Computed values

Within RPBE//r²SCAN+rVV10, the etch step (*O)3SiF + HF(g) + H2O(g) → (*O)2SiF2 + *OH + H2O(g) (HF breaking the Si-O back bond, with H2O as the proton's relay) on amorphous SiO2 surface with 1.4 free OH/nm² (reacting Si: initial d(Si-F) = 1.58 Å, d(Si-O) = 1.63, 1.63, 1.65 Å, 1.65 Å bond broken, 1.45 nm² supercell) (remark: not checked against measurements; one patch of a glass that a learned potential made; one site of one small amorphous model; the surface is metastable, as it has a lower form) is found to have an E_coads (both molecules before reaction, negative when bound) of -0.40 eV and an overall reaction energy at the best site identified (reactants and products both separated) of -1.53 eV.

The etch step (*N)2(*NH)Si(OH) + HF(g) + NH3(g) → (*N)2SiF(OH)···*NH2 + NH3(g) (HF adding across the Si-N back bond (to *NH), with NH3 as the proton's relay) on β-Si3N4(0001) with surface group densities of 6.0 nm⁻² for OH and 6.0 nm⁻² for NH (1.50 nm² supercell) was studied in HSE06-D3(BJ)//r²SCAN+rVV10 with a CCSD(T) cluster correction (remark: not checked against measurements; a proton is already shared or passed in the adsorbed state; the surface is metastable, as it has a lower form), where its E_coads (both molecules before reaction, negative when bound) equals -1.23 eV.

The etch step (*Ge)(*Si)Ge(OH)2 + H2O(g) + H2O(g) → (*Si)Ge(OH)3 + *GeH + H2O(g) (H2O breaking the Ge-Ge back bond, with a second H2O as the proton's relay; once the site has reacted with 1 H2O) on H-terminated Si0.5Ge0.5(100)-(2×1) with one H per dimer atom (reactive Ge, pre-reaction bond lengths O 1.79, O 1.80, Si 2.40, Ge 2.44 Å, 2.44 Å bond broken, 1.22 nm² supercell) was studied in rev-vdW-DF2//r²SCAN+rVV10 (remark: not checked against measurements; one random arrangement of the alloy), where its E_coads (both molecules before reaction, negative when bound) equals -1.03 eV, its ΔE (separated reactants → separated products) equals 0.35 eV, its energy of reaction from infinitely separated reactants to surface-bound products prior to desorption equals -0.10 eV and its E_des of the gaseous product equals 0.45 eV.

The etch step (*Ge)GeF3 + HF(g) + NH3(g) → *GeH + GeF4(g) + NH3(g) (HF breaking the last Ge-Ge back bond, with NH3 as the proton's relay; once the site has reacted with 2 HF) on Ge(100)-(2×1), with one H on each dimer atom (1.28 nm² cell) was studied in HSE06-D3(BJ)//r²SCAN+rVV10 (remark: not checked against measurements), where its E_coads (both molecules before reaction, negative when bound) equals -1.08 eV.